Calculated properties

Crystal & Space group & Theory & Result \\
\hline
double perovskite Ba2LuNbO6 & - & r²SCANh & volume 14.7 A^3/atom \\
tetragonal GdO(OH) & P4/nmm & r2SCAN & maximum local magnetic moment 6.87 Bohr magnetons; magnetization 0.00 T; min(E_non-FM) − E_FM -2 meV per magnetic atom \\
rhombohedral Ba2ZnTeO6 & R-3m & HSE06 & volume 14.1 A^3/atom \\
orthorhombic UNpFeB6 & Pbam & r2SCAN & maximum local magnetic moment 2.87 Bohr magnetons; magnetization 0.67 T; absolute spin polarisation at the Fermi level 52 %; min(E_non-FM) − E_FM 31 meV per magnetic atom \\
tetragonal NaAuF4 & P4_2/m & r2SCAN & r2SCAN electronic dielectric constant 2.07 \\
low-temperature Mn4Al11 & - & r2SCAN & density ρ 4.02 g/cm³; energy relative to competing phases 9 meV atom⁻¹; cohesive energy per atom 3.72 eV per atom; electronic DOS g(E_F) 0.30 per eV per atom \\
Rb2NiF5 & P4/mmm & PBEsol & bandwidth W of the frontier d manifold 2.26 eV; magnitude of the largest tight-binding hopping matrix element of the frontier d bands 0.462 eV; spread of the on-site energies of the frontier d orbitals 1.81 eV \\
Li3NiCr2O6 & P-1 & r²SCAN+U & E_f -2.12 eV per atom \\